ordered Mg0.25Hg0.25Zn0.5Te0.5Se0.5 in P1 by r²SCAN → B0 50 GPa
Sc3Hf3MnTe2 in P-62m by MACE-MPA-0 (machine-learned potential) → B0 65 GPa